Relaxed structures from a DFT study of an As vacancy near the interface of pseudomorphic In0.5Ga0.5As on InP(001)

They can include metastable forms and reference structures, such as a clean host or a free molecule. Learned potentials proposed many of the starting structures, and made any amorphous part.

A periodic cell (As55Ga24In72P40, charge -1), relaxed in r2SCAN:
191
Lattice="11.8138 0 0 0 11.8138 0 0 0 35.5036" pbc="T T T"
As 4.365 1.565 0.764
As 10.273 1.566 0.766
As 1.524 4.332 0.765
As 7.431 4.332 0.765
As 4.365 7.471 0.766
As 10.272 7.472 0.764
As 1.523 10.24 0.765
As 7.431 10.239 0.764
Ga 2.944 2.95 2.241
Ga 8.851 2.95 2.241
In 5.897 5.902 2.208
In 11.804 5.903 2.206
Ga 2.942 8.857 2.241
Ga 8.85 8.857 2.241
In 5.896 11.809 2.206
In 11.804 11.809 2.208
As 1.59 1.459 3.69
As 7.496 1.459 3.688
As 4.292 4.446 3.691
As 10.198 4.447 3.689
As 1.588 7.367 3.689
As 7.496 7.367 3.69
As 4.29 10.354 3.688
As 10.197 10.353 3.69
In 5.894 2.952 5.147
In 11.8 2.955 5.145
In 5.89 8.861 5.144
In 11.798 8.86 5.147
Ga 2.94 0.001 5.173
Ga 8.845 0.002 5.171
Ga 2.939 5.909 5.171
Ga 8.847 5.908 5.172
As 4.304 1.478 6.626
As 10.207 1.481 6.621
As 1.571 4.436 6.622
As 7.479 4.433 6.623
As 4.301 7.388 6.624
As 10.206 7.388 6.626
As 1.571 10.341 6.623
As 7.471 10.345 6.621
In 5.891 0.007 8.117
In 11.795 0.006 8.104
Ga 2.939 2.962 8.083
Ga 8.845 2.959 8.088
In 5.889 5.91 8.105
In 11.799 5.915 8.108
Ga 2.934 8.866 8.088
Ga 8.833 8.87 8.082
As 1.575 1.5 9.549
As 10.185 10.343 9.549
As 7.484 1.502 9.567
As 4.291 4.43 9.558
As 10.2 4.428 9.559
As 1.578 7.402 9.563
As 7.479 7.402 9.557
As 4.288 10.335 9.563
Ga 2.928 0.019 11.016
Ga 8.84 0.014 11.027
In 11.805 2.97 11.045
Ga 2.941 5.919 11.028
Ga 8.842 5.92 11.017
In 11.779 8.876 11.028
In 5.892 2.978 11.054
In 5.874 8.856 11.054
As 4.292 1.48 12.487
As 10.21 1.484 12.499
As 1.575 4.463 12.502
As 7.457 4.504 12.503
As 4.286 7.369 12.517
As 10.213 7.368 12.488
As 1.553 10.367 12.471
As 7.474 10.359 12.484
Ga 8.855 3.027 13.905
Ga 8.793 8.816 13.918
Ga 2.914 8.884 13.942
In 0.017 0.037 13.993
Ga 2.944 2.976 13.95
In 11.806 5.926 14.016
In 5.829 11.769 13.98
In 5.894 5.968 14.077
As 7.439 1.565 15.334
As 4.285 10.254 15.432
As 10.22 10.258 15.379
As 1.606 1.531 15.455
As 4.3 4.395 15.46
As 10.18 4.449 15.451
As 1.575 7.431 15.458
As 7.436 7.528 15.509
Ga 9.058 0.223 16.528
Ga 3.024 0.009 16.844
In 11.805 2.994 16.929
Ga 2.986 5.954 16.902
Ga 8.829 6.011 16.871
In 5.878 2.926 16.995
In 11.787 8.857 17.005
In 6.192 9.367 17.152
As 4.491 7.402 18.222
As 10.243 1.344 18.335
As 7.448 4.55 18.33
As 1.586 10.435 18.33
As 4.567 1.154 18.42
As 1.546 4.538 18.374
As 10.078 7.476 18.448
In 3.049 2.858 19.842
In 6.375 11.235 19.807
In 8.808 2.942 19.896
In 5.87 5.95 19.902
In 11.733 5.974 19.913
In 3.005 8.801 19.861
In 0.022 11.763 19.933
In 8.53 9.207 20.018
P 7.354 1.396 21.308
P 4.489 10.269 21.344
P 1.491 1.484 21.355
P 4.452 4.387 21.356
P 10.347 4.383 21.363
P 1.478 7.385 21.369
P 7.368 7.364 21.419
P 10.387 10.314 21.434
In 8.891 0.031 22.835
In 5.935 2.902 22.815
In 2.955 5.868 22.814
In 8.867 5.874 22.835
In 3.005 11.785 22.78
In 0.023 2.94 22.856
In 0.043 8.842 22.89
In 5.879 8.805 22.896
P 4.442 1.451 24.311
P 10.36 1.475 24.349
P 1.49 4.417 24.335
P 7.393 4.391 24.324
P 10.346 7.355 24.329
P 1.532 10.338 24.33
P 7.401 10.329 24.309
P 4.406 7.327 24.358
In 2.97 2.926 25.793
In 8.87 2.94 25.815
In 0.006 5.89 25.807
In 5.917 5.867 25.801
In 2.965 8.841 25.82
In 8.865 8.849 25.788
In 0.026 11.795 25.796
In 5.923 11.791 25.787
P 1.489 1.461 27.289
P 7.387 1.455 27.287
P 4.436 4.403 27.291
P 10.345 4.419 27.297
P 1.477 7.367 27.296
P 7.389 7.364 27.276
P 4.448 10.324 27.289
P 10.35 10.322 27.277
In 0.009 2.937 28.761
In 5.913 2.931 28.763
In 2.96 5.888 28.762
In 8.863 5.897 28.762
In 0 8.846 28.762
In 5.919 8.842 28.757
In 2.964 11.796 28.762
In 8.869 11.794 28.756
P 4.428 1.469 30.25
P 10.334 1.47 30.242
P 1.485 4.409 30.247
P 7.391 4.41 30.243
P 4.429 7.378 30.241
P 10.331 7.381 30.248
P 1.485 10.317 30.243
P 7.396 10.314 30.244
In 2.955 2.94 31.742
In 8.862 2.941 31.738
In 0 5.894 31.7
In 5.907 5.894 31.699
In 2.955 8.847 31.737
In 8.861 8.849 31.745
In 0.001 11.801 31.699
In 5.911 11.798 31.7
P 1.467 1.444 33.204
P 7.376 1.444 33.203
P 4.434 4.445 33.204
P 10.34 4.444 33.203
P 1.468 7.351 33.203
P 7.373 7.35 33.204
P 4.434 10.349 33.203
P 10.342 10.353 33.205
In 5.904 2.944 34.657
In 11.809 2.944 34.658
In 2.949 5.898 34.71
In 8.856 5.897 34.71
In 5.902 8.85 34.659
In 11.81 8.851 34.657
In 2.95 11.804 34.709
In 8.857 11.806 34.711

A periodic cell (As55Ga24In72P40, net moment 1 μB), relaxed in r2SCAN:
191
Lattice="11.8138 0 0 0 11.8138 0 0 0 35.5036" pbc="T T T"
As 4.369 1.568 0.766
As 10.276 1.569 0.766
As 1.527 4.335 0.766
As 7.434 4.335 0.766
As 4.368 7.474 0.767
As 10.275 7.476 0.766
As 1.527 10.242 0.766
As 7.434 10.242 0.765
In 5.903 0.001 2.204
In 11.811 0.002 2.206
Ga 2.95 2.954 2.241
Ga 8.857 2.955 2.24
In 5.904 5.908 2.206
In 11.81 5.908 2.204
Ga 2.949 8.861 2.241
Ga 8.856 8.862 2.241
As 1.597 1.463 3.692
As 7.504 1.463 3.689
As 4.299 4.451 3.691
As 10.206 4.453 3.69
As 1.596 7.37 3.69
As 7.503 7.371 3.692
As 4.299 10.358 3.69
As 10.205 10.359 3.69
In 5.904 2.959 5.141
In 11.811 2.962 5.143
In 5.902 8.869 5.144
In 11.809 8.867 5.141
Ga 2.951 0.006 5.17
Ga 8.856 0.009 5.169
Ga 2.949 5.914 5.169
Ga 8.857 5.915 5.17
As 4.316 1.486 6.626
As 10.22 1.489 6.625
As 1.583 4.44 6.627
As 7.49 4.438 6.623
As 4.312 7.394 6.626
As 10.22 7.396 6.626
As 1.583 10.344 6.623
As 7.488 10.35 6.627
In 5.905 0.016 8.11
In 11.812 0.013 8.097
Ga 2.953 2.966 8.083
Ga 8.857 2.968 8.084
In 5.902 5.916 8.098
In 11.811 5.923 8.103
Ga 2.946 8.871 8.085
Ga 8.854 8.876 8.082
As 1.594 1.498 9.555
As 7.498 1.51 9.568
As 4.307 4.437 9.562
As 10.212 4.44 9.562
As 1.591 7.407 9.567
As 7.494 7.407 9.555
As 4.303 10.341 9.561
As 10.213 10.348 9.558
Ga 2.951 0.019 11.016
Ga 8.862 0.025 11.014
In 0.007 2.977 11.03
Ga 2.953 5.921 11.023
Ga 8.855 5.933 11.013
In 5.89 8.862 11.039
In 11.804 8.88 11.039
In 5.906 2.984 11.052
As 4.315 1.478 12.494
As 10.23 1.491 12.494
As 1.589 4.463 12.5
As 7.475 4.511 12.507
As 4.309 7.374 12.514
As 10.217 7.386 12.498
As 1.596 10.361 12.495
As 7.49 10.368 12.473
Ga 2.957 2.972 13.937
Ga 8.877 3.031 13.895
Ga 8.809 8.856 13.916
In 0.036 0.038 13.978
In 0.002 5.93 13.996
Ga 2.954 8.867 13.96
In 5.877 11.785 13.976
In 5.899 5.964 14.067
As 1.62 1.53 15.448
As 7.471 1.572 15.35
As 10.201 4.448 15.441
As 10.234 10.279 15.393
As 4.307 4.391 15.452
As 1.585 7.427 15.452
As 7.468 7.521 15.505
As 4.327 10.287 15.454
Ga 9.154 0.299 16.52
Ga 3.01 0.014 16.853
In 0.011 2.999 16.921
Ga 2.949 5.909 16.873
Ga 8.849 5.986 16.867
In 5.896 2.943 16.983
In 11.807 8.861 16.992
In 6.009 9.087 17.166
As 7.452 4.554 18.334
As 4.387 7.298 18.311
As 1.584 10.437 18.336
As 4.546 1.19 18.396
As 10.279 1.38 18.351
As 1.544 4.527 18.381
As 10.112 7.447 18.417
In 6.263 11.308 19.767
In 3.029 2.855 19.868
In 8.8 2.941 19.904
In 5.88 5.909 19.945
In 11.732 5.955 19.929
In 2.964 8.815 19.904
In 8.519 9.148 19.889
In 0.013 11.756 19.944
P 7.344 1.374 21.294
P 1.476 1.475 21.366
P 4.437 4.368 21.377
P 10.329 4.382 21.37
P 1.45 7.38 21.386
P 7.356 7.395 21.397
P 4.477 10.274 21.353
P 10.314 10.299 21.375
In 8.87 0.012 22.838
In 5.918 2.873 22.826
In 2.942 5.868 22.833
In 8.853 5.889 22.834
In 2.985 11.784 22.803
In 0.005 2.937 22.869
In 5.873 8.814 22.907
In 11.795 8.842 22.873
P 4.427 1.439 24.324
P 10.339 1.463 24.339
P 1.476 4.412 24.338
P 7.378 4.388 24.302
P 10.322 7.355 24.334
P 1.491 10.327 24.309
P 7.388 10.327 24.32
P 4.398 7.33 24.352
In 2.957 2.925 25.805
In 8.856 2.94 25.809
In 5.905 5.86 25.8
In 11.807 5.889 25.813
In 2.939 8.84 25.812
In 8.849 8.847 25.806
In 0.01 11.792 25.8
In 5.911 11.785 25.806
P 1.475 1.456 27.287
P 7.379 1.458 27.285
P 4.427 4.402 27.29
P 10.332 4.415 27.291
P 1.465 7.365 27.293
P 7.374 7.355 27.276
P 4.426 10.317 27.284
P 10.339 10.32 27.279
In 5.906 2.932 28.768
In 11.812 2.936 28.763
In 2.951 5.889 28.764
In 8.854 5.894 28.767
In 5.903 8.837 28.758
In 11.806 8.846 28.768
In 2.953 11.795 28.767
In 8.861 11.797 28.761
P 4.421 1.468 30.247
P 10.328 1.471 30.243
P 1.478 4.408 30.243
P 7.384 4.408 30.244
P 4.42 7.376 30.243
P 10.324 7.379 30.246
P 1.477 10.315 30.245
P 7.385 10.312 30.237
In 2.95 2.942 31.743
In 8.858 2.942 31.742
In 5.903 5.895 31.703
In 11.81 5.896 31.701
In 2.95 8.848 31.742
In 8.855 8.851 31.743
In 5.907 11.798 31.701
In 11.811 11.803 31.702
P 1.466 1.445 33.204
P 7.373 1.444 33.202
P 4.431 4.445 33.204
P 10.338 4.445 33.203
P 1.465 7.351 33.203
P 7.371 7.352 33.204
P 4.432 10.351 33.203
P 10.338 10.353 33.203
In 5.904 2.947 34.657
In 11.811 2.948 34.658
In 2.95 5.901 34.711
In 8.857 5.902 34.71
In 5.903 8.854 34.659
In 11.81 8.855 34.658
In 2.951 11.808 34.71
In 8.858 11.809 34.711

A periodic cell (As55Ga24In72P40, net moment 1 μB), relaxed in r2SCAN:
191
Lattice="11.8138 0 0 0 11.8138 0 0 0 35.5036" pbc="T T T"
As 4.372 1.571 0.766
As 10.278 1.571 0.765
As 1.53 4.338 0.766
As 7.436 4.339 0.766
As 4.372 7.478 0.766
As 10.278 7.478 0.766
As 1.53 10.245 0.766
As 7.437 10.245 0.766
In 0.005 0.01 2.209
In 5.911 0.008 2.209
Ga 2.956 2.961 2.244
Ga 8.864 2.962 2.243
In 0.004 5.915 2.209
In 5.912 5.917 2.212
Ga 2.958 8.868 2.244
Ga 8.863 8.869 2.244
As 1.605 1.472 3.697
As 7.513 1.472 3.692
As 4.308 4.459 3.693
As 10.216 4.459 3.695
As 1.606 7.377 3.693
As 7.512 7.381 3.698
As 4.311 10.365 3.696
As 10.215 10.367 3.693
In 5.916 2.972 5.148
In 0.01 8.879 5.147
Ga 2.963 0.017 5.177
Ga 8.87 0.02 5.175
In 0.01 2.974 5.154
Ga 2.962 5.924 5.176
Ga 8.87 5.925 5.177
In 5.92 8.884 5.159
As 4.33 1.499 6.631
As 10.233 1.498 6.634
As 1.598 4.453 6.638
As 7.503 4.45 6.63
As 4.326 7.404 6.631
As 10.238 7.407 6.632
As 1.598 10.355 6.631
As 7.51 10.367 6.641
In 0.014 0.024 8.109
In 5.924 0.039 8.121
Ga 2.971 2.979 8.096
Ga 8.871 2.981 8.095
In 0.015 5.94 8.118
In 5.92 5.934 8.11
Ga 2.967 8.886 8.094
Ga 8.884 8.892 8.097
As 1.613 1.507 9.566
As 7.514 1.531 9.588
As 4.327 4.452 9.575
As 10.226 4.456 9.569
As 1.611 7.425 9.582
As 7.516 7.429 9.558
As 4.328 10.356 9.565
As 10.248 10.355 9.585
Ga 2.976 0.028 11.027
Ga 8.878 0.033 11.029
In 0.019 2.986 11.034
Ga 2.975 5.941 11.036
Ga 8.872 5.955 11.02
In 5.929 8.897 11.048
In 5.931 3.016 11.08
In 0.042 8.904 11.086
As 4.337 1.49 12.501
As 10.244 1.503 12.495
As 1.605 4.476 12.498
As 7.5 4.552 12.535
As 4.348 7.405 12.516
As 10.235 7.403 12.509
As 1.658 10.384 12.55
As 7.515 10.386 12.504
Ga 2.974 2.986 13.932
Ga 8.879 3.02 13.908
In 0.024 0.044 13.994
In 5.92 0.03 14.004
In 0.021 5.944 13.995
Ga 3.04 8.887 14.008
Ga 8.875 8.895 13.953
In 5.926 6.019 14.089
As 1.631 1.538 15.43
As 7.532 1.567 15.38
As 4.32 4.429 15.435
As 10.223 4.443 15.426
As 1.622 7.443 15.44
As 10.227 10.343 15.414
As 4.443 10.309 15.544
As 7.501 7.578 15.559
Ga 2.994 0.014 16.836
Ga 8.853 5.949 16.843
Ga 8.789 11.807 16.83
In 0.003 2.973 16.918
In 5.932 2.966 16.905
Ga 2.983 5.944 16.863
In 0.012 8.907 16.913
In 6.157 9.154 17.331
As 4.463 1.306 18.328
As 10.259 1.362 18.287
As 1.562 4.54 18.337
As 7.459 4.543 18.334
As 4.425 7.34 18.311
As 10.231 7.354 18.33
As 1.574 10.447 18.334
In 6.037 11.454 19.7
In 8.652 8.862 19.835
In 2.972 2.888 19.872
In 8.842 2.904 19.855
In 5.859 5.878 19.922
In 11.773 5.901 19.934
In 2.944 8.812 19.885
In 11.783 11.795 19.895
P 7.337 1.337 21.231
P 10.251 10.283 21.29
P 1.45 1.463 21.361
P 4.418 4.36 21.375
P 10.315 4.37 21.364
P 1.443 7.376 21.38
P 7.321 7.356 21.405
P 4.441 10.273 21.356
In 5.894 2.831 22.787
In 2.931 5.867 22.834
In 8.844 5.859 22.837
In 11.743 8.829 22.827
In 2.947 11.78 22.806
In 8.83 11.787 22.804
In 11.8 2.925 22.863
In 5.864 8.829 22.895
P 4.41 1.424 24.315
P 10.307 1.434 24.304
P 1.46 4.404 24.329
P 7.353 4.351 24.275
P 4.393 7.333 24.337
P 10.301 7.346 24.322
P 1.441 10.309 24.281
P 7.373 10.317 24.323
In 2.943 2.92 25.796
In 8.839 2.917 25.791
In 5.892 5.843 25.779
In 11.794 5.882 25.803
In 2.911 8.833 25.789
In 8.836 8.834 25.806
In 5.892 11.779 25.806
In 11.795 11.782 25.785
P 1.457 1.445 27.267
P 7.365 1.449 27.28
P 4.415 4.396 27.279
P 10.315 4.401 27.27
P 7.358 7.338 27.262
P 1.451 7.359 27.282
P 4.401 10.305 27.268
P 10.323 10.312 27.275
In 5.886 8.827 28.743
In 5.896 2.928 28.763
In 11.8 2.93 28.75
In 2.941 5.885 28.756
In 8.845 5.883 28.757
In 11.797 8.842 28.763
In 2.938 11.79 28.757
In 8.849 11.791 28.76
P 4.409 1.462 30.236
P 10.319 1.466 30.235
P 1.467 4.402 30.232
P 7.376 4.403 30.239
P 4.41 7.371 30.236
P 10.314 7.371 30.236
P 1.468 10.311 30.239
P 7.37 10.302 30.226
In 2.944 2.94 31.738
In 8.854 2.94 31.74
In 5.899 5.894 31.7
In 11.806 5.893 31.697
In 2.945 8.847 31.739
In 8.848 8.847 31.736
In 5.899 11.796 31.695
In 11.806 11.802 31.7
P 1.462 1.444 33.2
P 7.368 1.441 33.197
P 4.427 4.443 33.199
P 10.335 4.444 33.199
P 1.462 7.35 33.199
P 7.368 7.351 33.2
P 4.428 10.35 33.199
P 10.333 10.35 33.197
In 5.905 2.95 34.657
In 11.812 2.951 34.659
In 2.951 5.904 34.711
In 8.858 5.905 34.711
In 5.905 8.858 34.659
In 11.811 8.858 34.658
In 2.952 11.811 34.71
In 8.858 11.811 34.71

A periodic cell (As55Ga24In72P40, charge +3), relaxed in r2SCAN:
191
Lattice="11.8138 0 0 0 11.8138 0 0 0 35.5036" pbc="T T T"
As 4.367 1.575 0.759
As 10.274 1.575 0.758
As 1.531 4.336 0.759
As 7.438 4.336 0.759
As 4.367 7.482 0.759
As 10.274 7.483 0.76
As 1.531 10.242 0.759
As 7.438 10.243 0.759
In 0.003 0.01 2.197
In 5.91 0.008 2.197
Ga 2.955 2.962 2.247
Ga 8.863 2.962 2.246
In 0.003 5.915 2.197
In 5.91 5.917 2.199
Ga 2.956 8.868 2.247
Ga 8.861 8.87 2.247
As 1.601 1.469 3.688
As 7.509 1.467 3.684
As 4.304 4.469 3.685
As 10.213 4.468 3.686
As 1.602 7.373 3.685
As 7.508 7.377 3.689
As 4.307 10.375 3.687
As 10.211 10.377 3.685
In 0.008 2.976 5.146
In 5.914 2.973 5.139
In 0.006 8.881 5.139
Ga 2.96 0.019 5.183
Ga 8.867 0.022 5.184
Ga 2.958 5.926 5.185
Ga 8.867 5.928 5.183
In 5.915 8.885 5.15
As 4.324 1.511 6.623
As 10.228 1.511 6.627
As 7.498 4.449 6.621
As 1.592 4.451 6.632
As 4.32 7.416 6.626
As 10.232 7.418 6.624
As 1.591 10.354 6.622
As 7.502 10.364 6.633
In 0.012 0.031 8.104
In 5.918 0.043 8.115
Ga 2.968 2.984 8.106
Ga 8.867 2.989 8.104
In 0.011 5.945 8.113
In 5.915 5.935 8.104
Ga 2.958 8.89 8.104
Ga 8.877 8.894 8.104
As 1.608 1.509 9.562
As 7.505 1.534 9.578
As 4.322 4.465 9.57
As 10.221 4.47 9.565
As 1.603 7.426 9.578
As 7.509 7.424 9.554
As 4.318 10.371 9.559
As 10.239 10.369 9.571
Ga 2.973 0.039 11.038
Ga 8.874 0.044 11.025
In 0.021 3 11.029
Ga 2.97 5.948 11.044
Ga 8.87 5.962 11.033
In 5.913 8.893 11.038
In 5.924 3.018 11.075
In 0.024 8.908 11.074
As 4.336 1.502 12.505
As 10.24 1.516 12.481
As 1.601 4.484 12.497
As 7.485 4.557 12.53
As 4.339 7.415 12.515
As 10.223 7.422 12.513
As 1.648 10.376 12.532
As 7.504 10.39 12.48
Ga 2.973 2.999 13.939
Ga 8.89 3.051 13.891
Ga 8.818 8.889 13.944
In 0.046 0.063 13.963
In 0.019 5.958 13.991
Ga 3.026 8.892 14.014
In 5.897 11.807 13.989
In 5.921 6.031 14.098
As 7.487 1.598 15.347
As 1.624 1.55 15.424
As 4.324 4.434 15.437
As 10.216 4.465 15.418
As 1.614 7.449 15.441
As 10.252 10.313 15.392
As 4.416 10.308 15.539
As 7.472 7.597 15.575
Ga 9.176 0.337 16.513
Ga 2.992 0.035 16.837
Ga 8.84 5.964 16.843
In 0.034 3.03 16.905
Ga 2.985 5.952 16.866
In 5.909 2.984 16.957
In 0.038 8.904 16.961
In 6.1 9.168 17.353
As 4.45 1.307 18.344
As 10.305 1.415 18.333
As 7.456 4.562 18.336
As 4.417 7.34 18.326
As 10.241 7.341 18.329
As 1.6 10.451 18.34
As 1.575 4.554 18.356
In 6.014 11.431 19.701
In 2.974 2.89 19.892
In 8.796 2.927 19.898
In 5.852 5.881 19.947
In 2.94 8.802 19.926
In 8.756 8.792 19.942
In 0.007 11.768 19.928
In 11.773 5.894 19.953
P 7.321 1.318 21.227
P 10.276 10.3 21.329
P 1.449 1.471 21.372
P 4.418 4.361 21.385
P 10.312 4.365 21.371
P 1.435 7.369 21.396
P 7.312 7.352 21.428
P 4.439 10.272 21.368
In 5.894 2.828 22.801
In 2.949 11.785 22.823
In 8.82 11.798 22.829
In 11.795 2.924 22.885
In 2.931 5.864 22.856
In 8.845 5.851 22.864
In 5.862 8.838 22.923
In 11.762 8.828 22.87
P 4.412 1.425 24.322
P 10.305 1.435 24.316
P 7.351 4.345 24.283
P 1.459 4.403 24.337
P 4.394 7.333 24.345
P 10.301 7.345 24.332
P 1.453 10.315 24.298
P 7.375 10.32 24.334
In 2.943 2.919 25.807
In 8.838 2.918 25.808
In 5.892 5.843 25.791
In 11.795 5.881 25.816
In 2.918 8.832 25.807
In 8.837 8.833 25.821
In 5.892 11.781 25.82
In 11.795 11.782 25.8
P 1.458 1.445 27.273
P 7.364 1.449 27.287
P 4.416 4.395 27.282
P 10.315 4.401 27.276
P 7.358 7.337 27.266
P 1.452 7.358 27.287
P 4.405 10.306 27.276
P 10.324 10.311 27.28
In 5.889 8.826 28.749
In 5.895 2.929 28.769
In 11.801 2.929 28.755
In 2.942 5.884 28.761
In 8.845 5.882 28.762
In 11.798 8.841 28.768
In 2.938 11.791 28.762
In 8.849 11.79 28.765
P 4.409 1.463 30.238
P 10.319 1.466 30.236
P 1.468 4.401 30.233
P 7.376 4.403 30.24
P 4.41 7.37 30.237
P 10.315 7.371 30.237
P 1.469 10.31 30.24
P 7.372 10.301 30.228
In 2.944 2.94 31.736
In 8.854 2.939 31.738
In 5.899 5.893 31.697
In 11.806 5.892 31.693
In 2.946 8.847 31.738
In 8.849 8.846 31.736
In 5.899 11.795 31.691
In 11.806 11.802 31.697
P 1.462 1.444 33.198
P 7.368 1.44 33.194
P 4.427 4.444 33.197
P 10.335 4.445 33.197
P 1.461 7.349 33.196
P 7.368 7.35 33.199
P 4.428 10.351 33.197
P 10.333 10.351 33.195
In 5.905 2.949 34.649
In 11.811 8.857 34.65
In 11.812 2.951 34.651
In 2.951 5.904 34.703
In 8.858 5.904 34.704
In 5.904 8.857 34.651
In 2.952 11.811 34.703
In 8.858 11.811 34.702

A periodic cell (As55Ga24In72P40, charge +2, net moment 1 μB), relaxed in r2SCAN:
191
Lattice="11.8138 0 0 0 11.8138 0 0 0 35.5036" pbc="T T T"
As 4.368 1.574 0.763
As 10.275 1.574 0.762
As 1.53 4.337 0.763
As 7.436 4.338 0.763
As 4.368 7.481 0.763
As 10.274 7.482 0.763
As 1.53 10.244 0.763
As 7.436 10.244 0.763
In 0.003 0.011 2.201
In 5.91 0.009 2.201
Ga 2.955 2.962 2.245
Ga 8.862 2.963 2.244
In 0.002 5.916 2.2
In 5.91 5.918 2.203
Ga 2.955 8.869 2.245
Ga 8.861 8.87 2.245
As 1.602 1.47 3.691
As 7.51 1.469 3.688
As 4.305 4.465 3.689
As 10.213 4.465 3.689
As 1.603 7.375 3.689
As 7.509 7.379 3.693
As 4.308 10.371 3.69
As 10.211 10.374 3.688
In 0.008 2.976 5.147
In 5.914 2.973 5.14
In 0.007 8.881 5.139
Ga 2.961 0.019 5.179
Ga 8.867 0.022 5.18
Ga 2.959 5.926 5.18
Ga 8.867 5.927 5.179
In 5.915 8.884 5.151
As 4.325 1.507 6.626
As 10.23 1.507 6.63
As 7.5 4.449 6.624
As 1.594 4.451 6.634
As 4.322 7.412 6.629
As 10.233 7.414 6.626
As 1.593 10.355 6.624
As 7.504 10.364 6.636
In 0.014 0.029 8.102
In 5.92 0.04 8.114
Ga 2.969 2.983 8.1
Ga 8.869 2.987 8.097
In 0.013 5.944 8.111
In 5.917 5.933 8.103
Ga 2.959 8.889 8.098
Ga 8.878 8.893 8.098
As 1.611 1.508 9.563
As 7.508 1.533 9.579
As 4.324 4.46 9.573
As 10.224 4.466 9.566
As 1.606 7.425 9.579
As 7.512 7.424 9.556
As 4.32 10.366 9.562
As 10.242 10.365 9.573
Ga 2.975 0.037 11.032
Ga 8.877 0.042 11.018
In 0.024 2.998 11.026
Ga 2.972 5.946 11.038
Ga 8.873 5.96 11.025
In 5.914 8.889 11.035
In 5.926 3.014 11.072
In 0.027 8.905 11.071
As 4.338 1.497 12.507
As 10.244 1.512 12.483
As 1.604 4.481 12.498
As 7.49 4.554 12.528
As 4.34 7.409 12.517
As 10.227 7.417 12.513
As 1.652 10.374 12.534
As 7.507 10.388 12.479
Ga 2.975 2.996 13.935
Ga 8.894 3.049 13.885
Ga 8.823 8.889 13.936
In 0.049 0.06 13.961
In 0.022 5.955 13.988
Ga 3.028 8.888 14.01
In 5.902 11.805 13.987
In 5.922 6.022 14.091
As 7.491 1.598 15.347
As 1.628 1.547 15.427
As 4.325 4.428 15.439
As 10.22 4.46 15.42
As 1.616 7.447 15.443
As 10.254 10.309 15.393
As 4.421 10.307 15.542
As 7.481 7.586 15.566
Ga 9.179 0.334 16.51
Ga 2.994 0.03 16.837
Ga 8.848 5.962 16.841
In 0.035 3.024 16.904
Ga 2.984 5.948 16.863
In 5.914 2.983 16.957
In 0.037 8.898 16.963
In 6.098 9.136 17.336
As 4.455 1.303 18.344
As 10.303 1.411 18.335
As 7.458 4.564 18.338
As 4.41 7.331 18.336
As 10.23 7.349 18.336
As 1.597 10.451 18.342
As 1.571 4.554 18.357
In 6.015 11.439 19.72
In 2.973 2.889 19.891
In 8.797 2.929 19.891
In 5.856 5.88 19.949
In 2.938 8.806 19.921
In 8.703 8.83 19.899
In 0 11.764 19.926
In 11.767 5.899 19.953
P 7.323 1.327 21.236
P 10.261 10.293 21.318
P 1.446 1.469 21.37
P 4.415 4.361 21.387
P 10.311 4.366 21.372
P 1.433 7.371 21.395
P 7.316 7.358 21.423
P 4.435 10.27 21.373
In 5.892 2.832 22.806
In 2.944 11.786 22.825
In 8.823 11.796 22.827
In 11.795 2.925 22.884
In 2.929 5.866 22.855
In 8.844 5.856 22.86
In 5.862 8.833 22.922
In 11.751 8.829 22.861
P 4.408 1.426 24.324
P 10.303 1.436 24.316
P 1.457 4.404 24.338
P 7.351 4.351 24.284
P 4.391 7.333 24.347
P 10.299 7.346 24.333
P 1.445 10.314 24.295
P 7.373 10.32 24.334
In 2.941 2.92 25.809
In 8.837 2.92 25.807
In 5.889 5.844 25.793
In 11.793 5.882 25.817
In 2.913 8.834 25.806
In 8.834 8.835 25.821
In 5.89 11.781 25.82
In 11.793 11.783 25.801
P 1.455 1.446 27.275
P 7.362 1.45 27.287
P 4.413 4.396 27.285
P 10.313 4.402 27.278
P 7.356 7.338 27.269
P 1.45 7.36 27.289
P 4.401 10.307 27.277
P 10.322 10.312 27.282
In 5.893 2.93 28.771
In 11.798 2.931 28.757
In 2.94 5.885 28.763
In 8.843 5.884 28.764
In 5.885 8.828 28.751
In 11.795 8.842 28.77
In 2.936 11.792 28.764
In 8.847 11.792 28.767
P 4.407 1.464 30.241
P 10.317 1.467 30.239
P 1.466 4.402 30.235
P 7.374 4.404 30.243
P 4.408 7.371 30.24
P 10.312 7.372 30.24
P 1.467 10.312 30.243
P 7.369 10.303 30.23
In 2.942 2.941 31.739
In 8.852 2.941 31.741
In 5.897 5.895 31.7
In 11.804 5.894 31.697
In 2.944 8.848 31.741
In 8.847 8.848 31.738
In 5.898 11.796 31.695
In 11.804 11.803 31.7
P 1.46 1.445 33.201
P 7.366 1.442 33.197
P 4.425 4.444 33.2
P 10.334 4.446 33.2
P 1.46 7.35 33.2
P 7.366 7.351 33.201
P 4.427 10.351 33.2
P 10.331 10.351 33.198
In 5.903 2.95 34.652
In 11.81 2.952 34.654
In 2.95 5.905 34.706
In 8.857 5.905 34.707
In 5.903 8.858 34.655
In 11.809 8.859 34.653
In 2.95 11.812 34.706
In 8.856 11.812 34.706
